Computed values

Within GLLB-SC, NaLiNb2O6 in #146 (-1.6% uniaxial strain along [0001]) is found to have a me* of 1.64 m_0.

ordered Sn0.5Ge0.5Te in #8 was studied in DFT-PBE, where its volume equals 31 Å³/atom.

Na2PdC2 in #164 was studied in DFT (LDA) (remark: doubtful), where its hole effective mass (harmonic mean over directions) equals 0.738 m_0.

Within DFT-PBE, Zr4CN3 in #65 (+2% uniaxial strain along [001], other dimensions held) is found to have a ⟨dNN⟩ of 2.308 Å, a minimum distance from Zr to its nearest neighbors of 2.297 Å and a longest Zr–neighbour distance in the first coordination sphere of 2.350 Å.